{"formula": "monoclinic CuSn2", "sg": "#12", "case": "cell parameters taken from AgSn2", "xc": "PBEsol", "electron-phonon coupling parameter": 1.178, "conduction-electron mean free path at 300 K [nm]": 4.212}
{"formula": "orthorhombic VNi2", "sg": "#71", "case": "cell parameters taken from MoNi2", "xc": "r²SCAN", "electron-phonon coupling parameter": 0.542, "conduction-electron mean free path at 300 K [nm]": 3.707}
{"formula": "orthorhombic LaIn2", "sg": "#74", "xc": "r²SCAN", "electron-phonon coupling parameter": 0.581, "conduction-electron mean free path at 300 K [nm]": 3.034}
{"formula": "cubic Nb6ReAl", "sg": "#200", "xc": "r²SCAN", "electron-phonon coupling parameter": 0.389, "conduction-electron mean free path at 300 K [nm]": 4.711}
{"formula": "Cu3Si", "sg": "Pmmm", "xc": "r²SCAN", "electron-phonon coupling parameter": 0.395, "conduction-electron mean free path at 300 K [nm]": 12.14}
{"formula": "cubic ZnScIrPt", "sg": "#216", "xc": "r²SCAN", "electron-phonon coupling parameter": 0.131, "conduction-electron mean free path at 300 K [nm]": 25.28}
{"formula": "orthorhombic ZrTi2O", "sg": "#65", "xc": "PBEsol", "electron-phonon coupling parameter": 0.355, "conduction-electron mean free path at 300 K [nm]": 5.378}
{"formula": "TaPt", "sg": "Pmma", "xc": "r²SCAN", "electron-phonon coupling parameter": 0.522, "conduction-electron mean free path at 300 K [nm]": 5.134}
{"formula": "orthorhombic WMoRu5Cu", "sg": "#38", "case": "cell parameters taken from WMoRu5Ag", "xc": "PBEsol", "electron-phonon coupling parameter": 0.409, "conduction-electron mean free path at 300 K [nm]": 4.622}
{"formula": "orthorhombic W2PtPd3", "sg": "#25", "case": "cell parameters taken from Nb2PtPd3", "xc": "PBEsol", "electron-phonon coupling parameter": 0.465, "conduction-electron mean free path at 300 K [nm]": 5.350}
{"formula": "orthorhombic Sr2AlAu", "sg": "#38", "xc": "r²SCAN", "electron-phonon coupling parameter": 0.440, "conduction-electron mean free path at 300 K [nm]": 5.487}
{"formula": "orthorhombic Ru3CuAl4", "sg": "#47", "xc": "r²SCAN", "electron-phonon coupling parameter": 0.135, "conduction-electron mean free path at 300 K [nm]": 28.48}
{"formula": "NbZrTi2N4", "sg": "Pmm2", "case": "on the lattice of HfZrTi2N4", "xc": "PBEsol", "electron-phonon coupling parameter": 0.443, "conduction-electron mean free path at 300 K [nm]": 5.060}
{"formula": "rhombohedral GaAlNAs", "sg": "#160", "case": "strained +1.2% in shear between [0001] and [11-20]", "xc": "r²SCAN", "remark": "doubtful", "electron-phonon coupling parameter": 0.241, "conduction-electron mean free path at 300 K [nm]": 12.62}
{"formula": "GeSi2C2Sn", "sg": "P3m1", "xc": "PBEsol", "remark": "doubtful: the k-mesh, or the interpolation on it, may be too coarse", "electron-phonon coupling parameter": 0.321}
{"formula": "Cu3Sn", "sg": "Pm-3m", "xc": "PBEsol", "electron-phonon coupling parameter": 0.286, "conduction-electron mean free path at 300 K [nm]": 15.29}